{"compound": "K2RbAg3O6", "space_group": "P2/m, no. 10", "method": "r2SCAN meta-GGA", "mean Rb–neighbor distance (10 nearest neighbors) [Å]": 2.916, "mean K–neighbor distance (10 nearest neighbors) [Å]": 2.887}
{"compound": "KRbNbBr2I4", "space_group": "C2", "method": "r2SCAN meta-GGA", "mean Rb–neighbor distance (10 nearest neighbors) [Å]": 3.850, "mean K–neighbor distance (10 nearest neighbors) [Å]": 3.834}